Simulation summary

Crystal	Space group	Case	Theory	Remark	Result
amorphous indium gallium zinc oxide with an atomic ratio of In:Ga:Zn = 5:1:3	-	O atom (bonded to 4 In; 3.70 Å from the defect) at interstitial H (charge -1; as H on metal; nearest metals In at 2.0 Å, In at 2.0 Å, Zn at 2.4 Å, Zn at 2.8 Å and In at 3.6 Å)	LAK on r2SCAN geometries	such values missed their lab check; a learned potential made the glass; usually not the lowest form at this charge	¹⁷O C_Q 2.44 MHz
gas-phase H₂O activation by RhCl(CO)₂ through oxidative addition to yield RhH(OH)Cl(CO)₂	-	-	transition-state theory with Eckart tunneling on CCSD(T)//ωB97X-D3(BJ)	the same calculation in ωB97M-V missed its lab check on rates; may be far slower at low pressure; its basis overbinds saddles with such heavy atoms, so the barrier is probably too low	log10 k at 100 °C (high-pressure limit, k in cm³ molecule⁻¹ s⁻¹) -23.4; log10 k at 200 °C (high-pressure limit, k in cm³ molecule⁻¹ s⁻¹) -21.4; log10 k at 300 °C (high-pressure limit, k in cm³ molecule⁻¹ s⁻¹) -20.0; log10 k at 400 °C (high-pressure limit, k in cm³ molecule⁻¹ s⁻¹) -19.0
amorphous SiO₂ with 4.1 OH per 100 Å² of surface	-	MoO2Cl2 adsorbed on a full inhibitor layer of 2,2,6,6-tetramethyl-3,5-heptanedione (enol) (bound by Hthd + OH* → C11H19O2* + H2O; 1.4 per nm²), 1.45 nm² supercell	HSE06-D3(BJ)//r2SCAN+rVV10	not checked against measurements; one patch of a glass that a learned potential made; the reference layer relaxed to a lower form; the slab has a lower form	energy of molecular adsorption, with negative values meaning bound -0.71 eV
SiGe (F-43m) with In on 3.12% of the Ge sites (7.3×10²⁰ cm⁻³)	-	ordered alloy, periodic array of neutral dopants, at the undoped r2SCAN lattice, no spin-orbit coupling	HSE06 on r2SCAN geometries	this method missed its lab check	optical effective mass m*_opt (undoped host, rigid bands, same hole concentration) 0.323 m0; bare plasma frequency ωp of the pristine host under rigid-band p-type doping to the same carrier density 1.77 eV
bulk CdF2	Fm-3m	etch reaction CdF2(s) + 2 Hhfac(g) → Cd(hfac)2(g) + 2 HF(g)	r2SCAN+rVV10	-	overall reaction energy per removed atom 2.14 eV
the aqueous cleavage of the Ge-O bond of Ge(OH)F2-OGe(OH)3 (a cluster model of GeO2) by F⁻	-	3 further explicit waters, etchant at 1 mol/L, associative path	ωB97M-V/C-PCM//B3LYP-D4	this method missed its lab check	G(reactant complex) − G(separated reactants) at 25 °C -6.2 kJ/mol; ΔG of the first intermediate (adduct) vs. separated reactants at 25 °C -49.3 kJ/mol; Gibbs free energy change ΔG on going from the separated reactants to the second TS (Ge–O bond formation) at 25 °C -49.0 kJ/mol; free energy of intermediate 2 (an adduct) with respect to the isolated reactants at 25 °C -55.2 kJ/mol; Gibbs free energy change at 25 °C from the separated reactants to the third transition state (3 H transfers) -24.3 kJ/mol; ΔG(INT3, adduct) vs. separated reactants at 25 °C -44.9 kJ/mol
CaIn	I4/mmm	r2SCAN structure	r2SCAN	-	ρ₀λ product along a (constant mean free path approximation) 36.5 ×10⁻¹⁶ Ω m²; product of bulk resistivity and electron mean free path for current along c, with constant mean free path 11.0 ×10⁻¹⁶ Ω m²; resistivity times electron mean free path (same λ for all states, from the directional mean of the conductivity) 20.6 ×10⁻¹⁶ Ω m²
HF-promoted aqueous hydrolysis of the Si-Si bond of SiH₂(SiH₃)-SiH₃ (Si cluster model)	-	extra explicit H2O: 3, etchant: 1 mol/L, pathway: direct, no adduct	r2SCAN-D4/SMD//B3LYP-D4	this method missed its lab check; the change with temperature is unreliable	log10 of the Eyring rate constant per bond (s⁻¹) at 80 °C and 1 M etchant -8.9